GeF$_{3}$-SiH$_{3}$ (SiGe cluster model) + H2O at TS1 of aqueous Ge-Si bond cleavage, 3 further explicit waters, in pure water, associative path; at this point: Ge-O forms and 2 H transfers | ωB97M-V/SMD//B3LYP-D4 | Wiberg bond order (WBO) of the germanium–silicon bond to the leaving group: 0.90 | intrinsic atomic orbital partial charge on the central germanium atom: 1.47 e | partial charge on the leaving silicon from intrinsic atomic orbital analysis: 0.46 e | Ge-O Wiberg bond order (forming bond): 0.17
aqueous oxidation of the Si-H bond of Si(OSiH$_{3}$)$_{2}$(SiH$_{3}$)-H (a cluster model of silicon's native oxide) by H$_{2}$O$_{2}$ with NH$_{3}$, extra explicit H2O: 3, etchant: 1 M and preassociated, oxidation: multistep | ωB97M-V/C-PCM//B3LYP-D4 (remark: this method missed its lab check) | G(reactant complex) − G(separated reactants) at 25 °C: 41.4 kJ/mol | G$_{rel}$ of the Si–O bond-forming, H-transfer transition state TS1 (25 °C, zero at separated reactants): 46.6 kJ/mol | ΔG$_{IM}$ relative to the sum of the isolated reactants (adduct intermediate, T = 25 °C): 29.7 kJ/mol | ΔG$_{PC}$ relative to isolated reactants (T = 25 °C): -429.7 kJ/mol